RhPaTiO6 [P42nm, #102] was studied in DFT-r2SCAN, where its volume per atom equals 12.1 Å³ per atom.
NpNi4Hg [F-43m] was studied in DFT-r2SCAN, where its ħω_p (intraband, unscreened) equals 1.80 eV, its lowest plasmon energy ħω_pl equals 11.74 eV, its solar absorptance of an opaque sample equals 41 %, its daylight transmittance of a 10 nm film equals 20 % and its avg. Im ε_inter for λ from 800 to 2500 nm equals 49.
Ba2CaB6O12 [R-3] was studied in DFT-r2SCAN, where its average net Bader charge per Ba atom equals 1.69 e, its average net Bader charge per Ca atom equals 1.65 e, its average net Bader charge per B atom equals 2.41 e and its average net Bader charge per O atom equals -1.62 e.
RbAgTiF6 [P312] was studied in DFT-r2SCAN, where its nearest-neighbour Ti–F distance equals 1.88 Å, its nearest-neighbour Ag–F distance equals 2.45 Å and its nearest-neighbour Rb–F distance equals 2.83 Å.
Within r²SCAN+rVV10, Tl3NpSb2Te6 [C2/m, #12] is found to have an average net Bader charge per Tl atom of 0.45 e, an average net Bader charge per Np atom of 1.63 e, an average net Bader charge per Sb atom of 0.68 e and an average net Bader charge per Te atom of -0.72 e.
Ag11Sb3 [Amm2, #38] was studied in DFT-r2SCAN, where its Fermi-level density of states g(EF) in the presence of SOC equals 0.17 per eV per atom.
V4MnGa [P4/mmm, #123] was studied in DFT-r2SCAN, where its highest spin moment in any atom-centred sphere equals 3.13 μB.
TaMn2Co3 [Cmmm, #65] was studied in DFT-r2SCAN, where its magnetic moment at the Ta site equals -0.26 μB.
TiCoNi [P-3m1] was studied in DFT-r2SCAN, where its principal EFG component Vzz at the Ti site equals 2.17 ×10²¹ V/m², its Ti-site field-gradient asymmetry parameter equals 0.00, its magnitude of CQ(Ti) equals 12.9 MHz, its highest-frequency Ti NQR line equals 2.77 MHz, its principal EFG component Vzz at the Co site equals 6.74 ×10²¹ V/m² and its Co-site field-gradient asymmetry parameter equals 0.00.
Within DFT-r2SCAN, Fr2SiF6 [Fm-3m, #225] is found to have a principal EFG component Vzz at the Fr site of 0.00 ×10²¹ V/m², a principal EFG component Vzz at the Si site of 0.00 ×10²¹ V/m², a principal EFG component Vzz at the F site of 11.2 ×10²¹ V/m² and a F-site field-gradient asymmetry parameter of 0.00.
CaAuSi [Pnma, #62] was studied in DFT-r2SCAN, where its ħω_p (intraband, unscreened) equals 4.19 eV, its lowest of the three principal unscreened plasma energies equals 3.32 eV, its lowest plasmon energy ħω_pl equals 13.66 eV, its solar absorptance of an opaque sample equals 49 %, its daylight transmittance of a 10 nm film equals 32 % and its width of the photon-energy range with hyperbolic dispersion equals 0.00 eV.
YZr3Ru4 [R-3m, #166] was studied in DFT-r2SCAN, where its K0 equals 170 GPa.
RbCaInF6 [Imma, #74] was studied in DFT-r2SCAN, where its principal EFG component Vzz at the Rb site equals -3.31 ×10²¹ V/m², its Rb-site field-gradient asymmetry parameter equals 0.43, its magnitude of CQ(Rb) equals 10.7 MHz, its highest-frequency Rb NQR line equals 5.50 MHz, its principal EFG component Vzz at the Ca site equals -3.19 ×10²¹ V/m² and its Ca-site field-gradient asymmetry parameter equals 0.54.
Within r²SCAN+rVV10, Ba4TaP4 [P42/nmc, #137] is found to have a magnitude of CQ(Ta) of 247 MHz, a highest-frequency Ta NQR line of 52.9 MHz, a principal EFG component Vzz at the P site of -2.57 ×10²¹ V/m² and a P-site field-gradient asymmetry parameter of 0.58.
Nb3Se4 [P63/m] was studied in DFT-r2SCAN, where its mean Bader atomic volume of niobium equals 14.4 Å³ and its mean Bader atomic volume of selenium equals 25.9 Å³.
Within DFT-r2SCAN, Ta3V8Pt [R3m] is found to have a ħω_p (intraband, unscreened) of 3.14 eV, a lowest of the three principal unscreened plasma energies of 2.83 eV, a lowest plasmon energy ħω_pl of 16.07 eV, a solar absorptance of an opaque sample of 37 %, a daylight transmittance of a 10 nm film of 14 % and a width of the photon-energy range with hyperbolic dispersion of 0.00 eV.
Li2Ce2O2TeSe [P4mm, #99] was studied in DFT-r2SCAN, where its saturation magnetization equals 0.15 T.
Mg3Au4Sn [Im-3m, #229] was studied in DFT-r2SCAN, where its formation energy per atom equals -0.42 eV per atom.
Within r²SCAN with spin–orbit coupling, Sr5Ge2P6 [Pbam, #55] is found to have a spin splitting ΔEVB of 0.00 meV, a valence-band spin-splitting coefficient α of 0.00 eV Å, a SOC-induced conduction-band spin splitting of 0.00 meV and a k-linear conduction-band spin-splitting coefficient of 0.00 eV Å.
double perovskite Ba2YRuO6 was studied in DFT-r2SCAN, where its nearest-neighbour Ru–O distance equals 1.96 Å, its nearest-neighbour Y–O distance equals 2.22 Å and its nearest-neighbour Ba–O distance equals 2.95 Å.
LiPd4HgP [P4/mmm] was studied in DFT-r2SCAN, where its volume per atom equals 15.5 Å³ per atom.
Within DFT-r2SCAN, Mg4Zn3 [P63/m, #176] is found to have a CIE 1976 lightness of 94, a CIELAB a* of 0.00, a color parameter b* of -1 and a C* (CIELAB color) of 1.
La3MgN [Cmmm] was studied in r²SCAN+rVV10 (remark: metallic, and in good metals electrons carry most of the heat), where its Pugh ratio (K/G) equals 1.75, its longitudinal elastic wave velocity (vl) equals 4.03 km s⁻¹, its shear wave velocity equals 2.30 km s⁻¹, its mean sound speed equals 2.55 km s⁻¹, its Debye temperature TD equals 252 K and its κL,min equals 0.53 W/(m·K).
Within r²SCAN+rVV10, KAsS3 [P21, #4] is found to have a mean Bader atomic volume of potassium of 22.0 Å³, a mean Bader atomic volume of arsenic of 22.5 Å³ and a mean Bader atomic volume of sulfur of 28.5 Å³.
Lu3Y13O24 [C2, #5] was studied in DFT-r2SCAN, where its O 2p electron count per atom (filled states) equals 4.9 and its occupied O 2p band center relative to the valence band maximum equals -1.56 eV.
Within DFT-r2SCAN, Y3NiSn7 [Amm2, #38] is found to have a density of states at the Fermi level of 0.38 per eV per atom.
ordered K1.5Li0.5PuS3 [C2/m, #12] was studied in r²SCAN+rVV10, where its electron effective mass m* equals 15.00 m_0.
CuAu8In2 [C2/m, #12] was studied in DFT-r2SCAN, where its CIE 1976 lightness equals 86, its CIELAB a* equals 4, its color parameter b* equals 7 and its C* (CIELAB color) equals 8.
Within DFT-HSE06, RbBiZnS3 [P21/m, #11] is found to have a calculated band gap Eg of 2.73 eV.
Within DFT-r2SCAN, Y4Mg5In [C2/m, #12] is found to have an Y 4d electron count per atom (filled states) of 2.5, a band center ε_4d − EF of occupied Y states of -1.28 eV, an In 5s electron count per atom (filled states) of 1.3, a band center ε_5s − EF of occupied In states of -5.67 eV, an In 5p electron count per atom (filled states) of 3.0 and a band center ε_5p − EF of occupied In states of -1.89 eV.
Ca2Mn2Si4O11(OH)4·2H2O [C2, #5] was studied in r²SCAN+U, where its m*_DOS (electrons) equals 9.1 m_0, its Nc at 300 K equals 6.9e+20 per cm³, its energy offset of the next same-spin conduction band equals 0.28 eV, its energy separation to the opposite-spin conduction band minimum equals 1.51 eV, its effective hole mass equals 2.5 m_0 and its DOS effective mass m*_DOS (holes) equals 2.1 m_0.
Within r²SCAN+rVV10, SbAs2Se6 [C2/c, #15] is found to have a stiffness coefficient c44 of 20.5 GPa, a stiffness coefficient c55 of 20.5 GPa, a stiffness coefficient c66 of 18.7 GPa, a stiffness coefficient c15 of 12.1 GPa, a stiffness coefficient c25 of 12.0 GPa and a stiffness coefficient c35 of 6.6 GPa.